GW (G0W0@PBE) predicts that Cd2SSe [P-4m2] has a calculated band gap of 1.57 eV.